Simulation summary

DFT-PBEsol gives Sc20Zr7N26 [R3m, no. 160] a magnetic moment of 0.00 μ_B/atom.
r²SCANh predicts that Rb4Hf4Ge3O16 [R3m] has a magnetic moment of 0.00 μ_B/atom.
DFT-r2SCAN predicts that Cs3AlO3 [C2/m, no. 12] has a magnetic moment of 0.00 μ_B/atom.
DFT-PBEsol predicts that Ti2N [Pbcn, no. 60] has a magnetic moment of 0.00 μ_B/atom.
r²SCAN+U predicts that NiScO3 [R3, no. 146] has a magnetic moment of 0.20 μ_B/atom.
r²SCANh predicts that La4MgW8O27 [P-3c1, no. 165] has a magnetic moment of 0.00 μ_B/atom.
r²SCAN+U predicts that TlV3O8 [P2_1/m, no. 11] has a magnetic moment of 0.00 μ_B/atom.
DFT-r2SCAN gives RaGeO3 [P6_3/mmc, no. 194] a magnetic moment of 0.00 μ_B/atom.
DFT-r2SCAN gives Ta7Ru5 [P-3m1] (remark: the magnetic order is undecided) a magnetic moment of 0.07 μ_B/atom.
r²SCAN+rVV10 predicts that Mg2TeS [P63/mmc] has a magnetic moment of 0.00 μ_B/atom.
DFT-r2SCAN gives GdMgRuB6 [P2/m, no. 10] (remark: the magnetic order is undecided) a magnetic moment of 0.77 μ_B/atom.
r²SCANh predicts that La2InN3 [C2/c, no. 15] has a magnetic moment of 0.00 μ_B/atom.
DFT-HSE06 predicts that CaMgCd2Te4 [Pmn2_1, no. 31] has a magnetic moment of 0.00 μ_B/atom.
DFT-r2SCAN gives HgGe2Si20P6H6 [R-3, no. 148] a magnetic moment of 0.00 μ_B/atom.
r²SCAN+rVV10 predicts that CsScP2Se6 [Cm] has a magnetic moment of 0.00 μ_B/atom.
DFT-r2SCAN predicts that Y2Ir3Ge5 [P4/mnc, no. 128] has a magnetic moment of 0.00 μ_B/atom.